Computed values

| crystal | space group | theory | result |
|---|---|---|---|
| La3Ni4Ge2 | C2/m | r2SCAN meta-GGA | n(La 5d) per atom summed over filled states 2.2; barycentre of the filled part of the La 5d band referenced to the Fermi energy -2.20 eV; n(La 4f) per atom summed over filled states 0.2; barycentre of the filled part of the La 4f band referenced to the Fermi energy -1.46 eV; n(Ni 3d) per atom summed over filled states 8.9; barycentre of the filled part of the Ni 3d band referenced to the Fermi energy -1.72 eV |
| Ti3W2MoB4 | Amm2 | r2SCAN meta-GGA | n(B 2p) per atom summed over filled states 2.6; barycentre of the filled part of the B 2p band referenced to the Fermi energy -3.91 eV |
| Rb2SiTe3O12 | R-3m | r2SCAN meta-GGA | n(Rb 4p) per atom summed over filled states 6.0; occupied Rb 4p band center relative to the valence band maximum -8.44 eV; n(Si 3p) per atom summed over filled states 0.9; occupied Si 3p band center relative to the valence band maximum -5.69 eV; n(Te 5s) per atom summed over filled states 0.7; occupied Te 5s band center relative to the valence band maximum -10.36 eV |
| orthorhombic TlCs2I3 | Immm, orthorhombic | r²SCAN+rVV10 | n(Cs 5p) per atom summed over filled states 6.0; occupied Cs 5p band center relative to the valence band maximum -7.26 eV; n(Tl 6s) per atom summed over filled states 2.0; occupied Tl 6s band center relative to the valence band maximum -3.75 eV; n(Tl 6p) per atom summed over filled states 0.9; n(I 5p) per atom summed over filled states 5.6 |